Calculated properties

CuAu-I ordered InGaAs2 (P-4m2), Si on In's site next to Zn on Ga's site, an ordered alloy, in its lowest form at each charge by r2SCAN (remark: not checked against measurements) → lowest eigenvalue of the elastic dipole tensor in charge state 0 (positive for lattice expansion) -7.6 eV, intermediate eigenvalue of the elastic dipole tensor in charge state 0 (positive for lattice expansion) -6.1 eV, P1 in the 0 charge state (elastic dipole principal values ordered P1 ≥ P2 ≥ P3, positive for dilatation of the crystal) -5.7 eV
gaseous GeHMeCl2, name: dichloro(methyl)germane by binary-encounter-Bethe (BEB) theory on G0W0 levels//ωB97X-D3(BJ) (remark: this method missed its lab check) → total electron-impact ionization cross section at the peak 13.6 Å²
In-Ga-Zn oxide (amorphous, 2:1:3 metal atomic ratio), O atom (bonded to 2 In and 1 Zn; 3.51 Å from the defect) at an O vacancy (charge 0; the missing O was bonded to 3 In; nearest metals In at 1.9 Å, In at 2.0 Å, In at 2.6 Å, Ga at 2.7 Å and Ga at 3.2 Å) by LAK on r²SCAN geometries (remark: such values missed their lab check; a learned potential made the glass) → ¹⁷O C_Q 4.71 MHz
(110) face of silicon whose topmost atoms each carry a single hydrogen atom, O atom (in HO4Ru; bonded to Ru, and to 2 Si of the surface) of reacted RuO4 (split into HO3Ru (with H from the slab, on Si) and O (on Si)), adsorbed at a surface density of 0.80 × 10¹⁴ per cm² by r²SCAN ΔSCF on r²SCAN+rVV10 geometries (remark: not checked against measurements; other products may be lower) → O 1s core-electron binding energy shift (ΔCEBE) relative to O bound to Ru in an isolated RuO₄ molecule -3.44 eV, initial-state contribution to the O 1s core-level shift relative to O bonded to Ru in gas-phase RuO₄ -2.31 eV, final-state contribution to the O 1s core-level shift relative to O bonded to Ru in gas-phase RuO₄ -1.13 eV
Ni at the Cu(111)/bilayer graphene coincidence interface, one solute per 0.66 nm² of interface, 12:13 surface-cell match, rotation angle 16.1°, graphene under -1.5% and -1.5% in-plane strain by RPBE+D4 (remark: not checked against measurements; an idealized interface, with no sites tried inside the graphene) → E_seg at the most favorable segregation site, relative to a substitutional site in bulk Cu (negative if bound) 0.03 eV
luzonite Ga₀.₇₅Al₀.₂₅As, vanadium replacing aluminum, alloy with ordered site occupancies by DD-RSH-CAM (remark: less sure for a partly filled d or f shell; this method missed its lab check) → acceptor level (0/-) above Ev 1.25 eV, acceptor level (0/-) below Ec 0.65 eV
oxidative addition reaction PtCl₂(CO)₂ + Cl₂ → PtCl₄(CO)₂ in the gas phase by r²SCAN-D4//ωB97X-D3(BJ) (remark: the same calculation in ωB97M-V missed its lab check on activation energies; spin-contaminated) → activation enthalpy at 298 K relative to the separated reactants on the singlet surface 176.5 kJ mol⁻¹
In-Ga-Zn oxide (amorphous, 2:3:1 metal atomic ratio), O atom (bonded to 4 In at 2.11 to 2.33 Å), pristine, quenched model 7 by LAK on r²SCAN geometries (remark: such values missed their lab check; a learned potential made the glass) → ¹⁷O C_Q -1.56 MHz
gaseous Ru(hfac)3, from the crystal with space group P21/c, 4 formula units per primitive cell, hypothetical packing copied from the Cr analogue by r²SCAN on an unrelaxed geometry taken from a crystal → energy of S = 3/2 above S = 1/2 176 kJ mol⁻¹
surface step AlH(CH₃)₂(ads) → AlH(CH₃)(ads) + CH₃(ads) on Al/Ni-terminated NiAl(110) with a preadsorbed Cp coverage of 3.7 nm⁻², 1.64 nm² of surface per periodic cell by rev-vdW-DF2 (remark: the barrier may be far too high, as the path may not begin at the reactant's lowest pose) → Al–C distance in the transition state, breaking bond 2.76 Å, magnitude of the imaginary frequency at the transition state in the rigid-slab approximation 68 cm^-1, net charge on the adsorbate at the saddle point (Bader partitioning) -0.05 e, ZPE correction to the forward barrier 0.00 eV
bare ZnO(101̄0) in the wurtzite structure, ordered monolayer of the carboxylic acid C11H5F17O2 (R-COOH → RCOO* + H*, R = 1H,1H,2H,2H-perfluorodecyl, H* on a surface anion) by BEEF-vdW on rev-vdW-DF2 geometries (remark: this kind of calculation missed its lab check) → optimal packing density among 1.99, 2.39 and 2.98 (lowest energy per molecule) 2.98 molecules/nm²
bare GaN(10-10), surface N atom (bonded to H and 3 Ga; level with the adsorbate-free surface's top heavy atom) beside reacted HCl (split into Cl (on Ga) and H (on N)), coverage 1.01 per nm² by r²SCAN+rVV10 (remark: other products may be lower) → nitrogen–hydrogen bond length 1.02 Å, min. N-Ga bond distance 1.93 Å, distance from N to its farthest bonded Ga neighbor 1.95 Å